Task: estimate the DFT (PBEsol) result for C3Si2Ta (P3m1, No. 156) (biaxially strained by -2.4% in the (0001) plane).
Answer: cell volume per atom 11.1 Å^3/atom